## BP:O (F-43m, N_O = 6.7×10²⁰ cm⁻³, 1.56% of P sites), periodic array of neutral dopants, at the undoped r2SCAN lattice, site symmetry 3m, no spin-orbit coupling
TASK on r2SCAN geometries results
remark: not checked against measurements
projection of the CBM state onto O: 1.2 %
exchange splitting of the conduction band minimum (minority minus majority spin): -0.079 eV